At the r²SCAN+rVV10 with HSE06 band edges level, alumina (11−20) (corundum structure) with a copper (111) overlayer shows a barrier height ΦBn of 3.28 eV. In the lab, Cu on Al2O3 (amorphous) shows a Schottky barrier for electrons of 3.6 eV (ALD film on (100) Si, not crystallized, internal photoemission).
At the HSE06 + SOC level, zinc telluride/MgSe0.75S0.25 on a (001) MgSe substrate shows an electron barrier from ZnTe into MgSe0.75S0.25 of -0.398 eV, a hole barrier from ZnTe into MgSe0.75S0.25 of 1.958 eV, a calculated energy gap of ZnTe of 2.019 eV and a calculated energy gap of MgSe0.75S0.25 of 3.580 eV.
At the r²SCAN+rVV10 level, monolayer HfSeS stacked on monolayer tungsten diselenide shows a binding energy Eb of 15.50 meV/Å², a vertical distance between the layers of 3.444 Å and an interface dipole potential step of 0.044 eV.
According to DFT (r2SCAN), InP3 on GaAs(001) has a specific interfacial energy of 0.71 J/m2.
At the r²SCAN+rVV10 level, P-31c Ti3O(10-10) on P21/c La2Si2O7(001) shows a shortest interatomic distance across the interface of 1.96 Å and an interfacial dipole energy of -0.36 eV.
At the DFT (r2SCAN) level, the crystalline Ti3Zn–amorphous alumina interface (remark: a learned potential made the glass) shows a separated-electrode WF of 3.949 eV and an ideal work of separation with unrelaxed surfaces of 3.447 J/m2.
At the r²SCAN+rVV10 with HSE06 band edges level, the LuIr2 (100)/Y3TaO7 (010) interface (remark: this method failed a lab check: a barrier's change between two metals on one substrate) shows a barrier height ΦBn of 0.62 eV and a barrier height ΦBp of 4.44 eV.
At the r²SCAN+rVV10 with HSE06 band edges level, P63/m Nb3Se4(10-10) on I-42m NiSi3P4(100) (remark: this method failed a lab check: a barrier's change between two metals on one substrate) shows a barrier height ΦBn of 0.61 eV and a barrier height ΦBp of 0.30 eV.
According to r²SCAN+rVV10, potassium bromide (001) (rock salt structure) with a palladium (111) overlayer has an interface distance d_int of 2.78 Å.
According to r²SCAN with HSE06 band edges, TaV2 on InGaAs2(001) (remark: this method failed its lab check) has a barrier height ΦBn of -0.01 eV and a barrier height ΦBp of 0.53 eV.
At the r²SCAN+rVV10 with HSE06 band edges level, the tetragonal yttrium disilicide (001)/germanium (100) interface (remark: this method failed a lab check: a barrier's change between two metals on one substrate) shows a barrier height ΦBn of 0.39 eV and a barrier height ΦBp of 0.28 eV.
According to r²SCAN+rVV10 with HSE06 band edges, monolayer WTeSe stacked on monolayer tungsten diselenide has an electron barrier from WSe2 into WTeSe of -0.371 eV.
At the r²SCAN+rVV10 level, P63/mmc Pm(0001) on F-43m AlP(110) (remark: this method failed a lab check: work of separation) shows an interfacial work of separation of 2.36 J/m2.
At the r²SCAN+rVV10 level, the monolayer gallium selenide/niobium carbide (100) interface shows a work of separation without relaxation of 0.593 J/m2, a vertical distance between the monolayer and the surface of 2.961 Å, a contact work function of 3.712 eV and a sheet-induced vacuum level shift of 0.026 eV.
At the r²SCAN with HSE06 band edges level, Be3Hf on amorphous ZrO2 (remark: a learned potential made the glass; doubtful) shows a barrier height ΦBp of 4.237 eV.
According to r²SCAN+rVV10, NiAl(110) on Ta-ended Ta2B(001) (CuAl2 structure) has an interfacial work of separation of 3.88 J/m2, a work of adhesion (capped at twice the metal surface energy) of 3.88 J/m2, an equilibrium contact angle of 19 deg and an interface distance d_int of 2.29 Å.
According to r²SCAN+rVV10 with HSE06 band edges, Fm-3m PbSe(100) on R-3m NiBr2(0001) has a hole barrier from PbSe into NiBr2 of 2.35 eV.
At the r²SCAN+rVV10 level, Cr(110) on Hf-ended HfB2(0001) (aluminium diboride structure) shows an interfacial work of separation of 4.86 J/m2, a work of adhesion (capped at twice the metal surface energy) of 4.86 J/m2, an equilibrium contact angle of 57 deg and an interface distance d_int of 2.50 Å.
According to r²SCAN+rVV10, nickel subsulfide (10-11) deposited on cubic tantalum nitride (100) has an interfacial work of separation of 1.81 J/m2, a shortest interatomic distance across the interface of 1.96 Å and a contact potential difference V_CPD of 1.64 eV.
According to DFT (r2SCAN), an Er3Si5/silicon (111) stack, with Ag segregation has a specific interfacial energy of 0.70 J/m2.
At the r²SCAN+rVV10 with HSE06 band edges level, the monolayer tin monosulfide/iron (110) interface (remark: the sheet didn't stay whole; this method failed a lab check: a barrier's change between two contacts, against spectra) shows a barrier height ΦBn of 1.134 eV and a barrier height ΦBp of 1.004 eV.
According to r²SCAN+rVV10 with HSE06 band edges, zirconia (210) (polar orthorhombic hafnia structure) with a Pt3Sn (111) overlayer has a barrier height ΦBn of 2.64 eV.
According to DFT (r2SCAN), PdGa5 on 3C-SiC(001) has a specific interfacial energy of 0.95 J/m2.
At the r²SCAN with HSE06 band edges level, a dimolybdenum carbide/SiGe (001) stack (remark: this method failed its lab check) shows a barrier height ΦBn of 0.66 eV and a barrier height ΦBp of 0.37 eV.
According to r²SCAN+rVV10, monolayer MoSeTe stacked on monolayer ZnPS3 has a binding energy Eb of 15.29 meV/Å², a vertical distance between the layers of 3.738 Å and an interface dipole potential step of 0.048 eV.
According to r²SCAN+rVV10, Fe(110) on S-ended Ti2SC(0001) (211 MAX structure) has an interfacial work of separation of 2.94 J/m2, a work of adhesion (capped at twice the metal surface energy) of 2.94 J/m2, an equilibrium contact angle of 88 deg and an interface distance d_int of 1.95 Å.
At the r²SCAN+rVV10 level, CaMg2As2 (0001) deposited on BaTiSi3O9 (0001) shows a shortest interatomic distance across the interface of 1.91 Å and an interfacial dipole energy of -1.49 eV.
According to DFT (r2SCAN), a Hf3Ge2/c-BN (110) stack has a specific interfacial energy of 3.38 J/m2.
According to r²SCAN with HSE06 band edges, crystalline W3MoN4 on amorphous Al2O3 with 4.5 O/nm² between them (remark: a learned potential made the glass; doubtful) has a barrier height ΦBp of 3.102 eV.
At the r²SCAN+rVV10 level, hafnium carbide (100) deposited on barium zinc fluoride (010) shows a shortest interatomic distance across the interface of 2.21 Å and an interfacial dipole energy of 1.27 eV.
At the r²SCAN with HSE06 band edges level, a Sc3Si5/indium phosphide (001) stack (remark: this method failed a lab check: a barrier's change between two contacts on one III–V crystal; this method failed a lab check: a barrier's change between two nitrides or other such compounds on Si or Ge) shows a barrier height ΦBn of -0.12 eV and a barrier height ΦBp of 1.45 eV.
At the r²SCAN+rVV10 level, titanium (10-10) deposited on RbLaSe2 (10-14) (remark: this method failed a lab check: work of separation) shows an interfacial work of separation of 1.62 J/m2.